With ωB97M-V/SMD//B3LYP-D4, we obtain for the intermediate in the aqueous cleavage of the Si-O bond of Si(CH2SiH3)(OH)2-OSiH3 (a cluster model of a low-k film or a silane's monolayer) by water (helped by H3PO4) (3 further explicit waters, etchant at 1 mol/L, associative path; at this point: adduct) a WBI of the Si–O bond to the leaving group of 0.39, an IAO partial charge of the central Si of 1.78 e and an IAO charge q(O) of the leaving atom of -0.84 e.